Simulation summary

## diamond (carbon), hydrogen-magnesium pair (H_i–Mg_C), charge 0, spin 1/2, about Cs symmetry, nucleus: C with 4 C at 1.50 to 1.60 Å and 1 Mg at 2.01 Å, 1.53 Å from the atom with the most spin, mean of 2 alike
HSE06 results
A_iso(¹³C): -10.1 MHz
b(¹³C) (where A∥ = a + 2b): 1.45 MHz
Voronoi spin population of the atom: 0.001 electrons
spin-up minus spin-down s occupation in the atom's PAW sphere: -0.002 electrons
integrated p spin density inside the atomic PAW sphere: -0.003 electrons

## 3C-silicon carbide [F-43m], hydrogen-phosphorus pair (H_i–P_Si), 3C polytype, charge +1, spin 1/2, about C3v symmetry, nucleus: C with 1 H at 1.09 Å and 3 Si at 1.86 Å, 2.82 Å from the atom with the most spin
DD-PBE0 on HSE06 geometries results
remark: this charge is never the stable one
A_iso(¹³C): 38.2 MHz
b(¹³C) (where A∥ = a + 2b): 5.80 MHz
Voronoi spin population of the atom: 0.043 electrons